Computed values

r2SCAN+rVV10 gives one He atom in MgAl2O4 in the amorphous state (at one cell's bottleneck, in a ring of 2 Al, 2 Mg and 4 O atoms, centred 1.87 Å from the nearest atom of the undisturbed glass, closest contact He to Al 2.05 Å, at the transition state) (remark: a learned potential made the glass) a net atomic charge on He (Bader) of -0.05 e, a maximum atomic displacement of the glass of 0.26 angstrom and a host strain energy of 0.21 eV.